Calculated properties

LaBeB3O7 [Pc] by DFT-r2SCAN => calculated bandgap energy 5.1 eV